Simulation summary

At the DFT-r2SCAN level, the hexagonal Ca27PdC27Se8(11-20) surface in P-6m2, no. 187 shows a specific surface energy of 0.93 J/m^2. At the r2SCAN+U level, orthorhombic SrMgVO5 in P212121, no. 19 shows a calculated minimum direct energy gap of 1.73 eV. According to DFT-r2SCAN, orthorhombic Ho3Cu3AlSi2 in Cmc21, no. 36 has a mass density of 7.69 g/cm^3, an energy relative to competing phases of 40 meV/atom and a density of states at the Fermi level of 0.28 per eV per atom. At the DFT-HSE06 level, trigonal Th2SiTe2 in P-3m1, no. 164 shows a calculated E_g of 0.23 eV.